We ran DFT (LDA) on Sn3SiGe5C9 (P31m) and found that its E_f is 0.5 eV atom⁻¹.

When yttrium orthoniobate (P2/c) is calculated with revPBE (remark: doubtful: it includes the strain energy of another functional's geometry), the E_f is -3.0 eV atom⁻¹.

When a sheet of Ga2TeSe (P3m1) (1 layer) is calculated with PBE+D3(BJ), the E_f is -0.3 eV atom⁻¹.

When RbKCs6Br4I4 (C2/m) is calculated with SevenNet-0+D3(BJ) (machine-learned potential) (remark: doubtful: it relaxed to a cell whose proportions differ from the given one's by over 8%), the E_f is -1.9 eV atom⁻¹.

When alumotantite (aluminium tantalate) is calculated with DFT-PBE (remark: doubtful: it includes the strain energy of another functional's geometry), the E_f is -2.9 eV atom⁻¹.

We ran rev-vdW-DF2 on an ultrathin sheet of Ga2InSe3 (Cm) (1 monolayer) and found that its E_f is -0.5 eV atom⁻¹.

When ordered Sr0.5Ca0.5Mg2 (P63mc) is calculated with DFT-PBEsol, the E_f is -0.1 eV atom⁻¹.

We ran DFT-PBE on PtNi3Ti4Si4 (P-43m) and found that its E_f is -0.8 eV atom⁻¹.

When Ti2TaC3 (Immm) is calculated with DFT-PBEsol, the E_f is -0.9 eV atom⁻¹.

When Al2Ga3InP6 (P1) is calculated with DFT-PBE, the E_f is -0.5 eV atom⁻¹.

When ZnPtCa2 (Amm2) is calculated with PET-OMat-S (machine-learned potential), the E_f is -0.7 eV atom⁻¹.

We ran PET-MAD-S 1.6 (machine-learned potential) on HfTiMo2S4Te4 (P3m1) (remark: doubtful: it includes the strain energy of another functional's geometry) and found that its E_f is -0.8 eV atom⁻¹.

When Sc3Al (P63/mmc) is calculated with DFT (LDA) (remark: doubtful: it includes the strain energy of another functional's geometry), the E_f is -0.3 eV atom⁻¹.

When Al2NP (R3m) is calculated with PBE+D3(BJ), the E_f is -0.7 eV atom⁻¹.

We ran DFT-PBEsol on WNb3O8 (C2/m) and found that its E_f is -2.5 eV atom⁻¹.

We ran DFT (r2SCAN) on ordered Na0.75Li0.25I (R-3m) (remark: doubtful: it includes the strain energy of another functional's geometry) and found that its E_f is -1.6 eV atom⁻¹.